Simulation summary

At the DFT (r2SCAN) level, PdPtZn3Sn2 in #194 shows an electrons per atom (filled shells, Sn 5s) of 1.6, a band centre from the Fermi level (filled shells, Sn 5s) of -7.51 eV, an electrons per atom (filled shells, Sn 5p) of 2.9 and a band centre from the Fermi level (filled shells, Sn 5p) of -3.36 eV.
According to DFT (r2SCAN), Ti5NiSn2 in #6 has an electrons per atom (filled shells, Ti 3d) of 3.0, a band centre from the Fermi level (filled shells, Ti 3d) of -1.41 eV, an electrons per atom (filled shells, Ni 3d) of 8.9, a band centre from the Fermi level (filled shells, Ni 3d) of -1.99 eV, an electrons per atom (filled shells, Sn 5s) of 1.4 and a band centre from the Fermi level (filled shells, Sn 5s) of -8.28 eV.
At the DFT (r2SCAN) level, CoNi3Ge4 in #6 shows an electrons per atom (filled shells, Ge 4p) of 2.8 and a band centre from the Fermi level (filled shells, Ge 4p) of -4.05 eV.
At the DFT (r2SCAN) level, Y3CoIn in #2 shows an electrons per atom (filled shells, Y 4d) of 2.0, a band centre from the Fermi level (filled shells, Y 4d) of -1.52 eV, an electrons per atom (filled shells, Co 3d) of 7.9, a band centre from the Fermi level (filled shells, Co 3d) of -2.05 eV, an electrons per atom (filled shells, In 5s) of 1.2 and a band centre from the Fermi level (filled shells, In 5s) of -5.62 eV.